Calculated properties

compound  space group  case  functional  remark  interatomic distance of the most elongated Ir-Al neighbor pair at 5% strain in tension [Å]  interatomic distance of the most elongated Ir-Al neighbor pair at 7.5% strain in tension [Å]  interatomic distance of the most elongated Ir-Al neighbor pair at 10% strain in tension [Å]  interatomic distance of the most elongated Ir-Al neighbor pair at 12.5% strain in tension [Å]  interatomic distance of the most elongated Ir-Al neighbor pair at 15% strain in tension [Å]  interatomic distance of the most elongated Ir-Al neighbor pair at 17.5% strain in tension [Å]
Al3Ir  #194  Na3As-type structure, in tension along [2-1-10], other stresses relaxed  r²SCAN  past the first instability in r2SCAN  2.895  2.943  2.991  3.039  3.087  3.133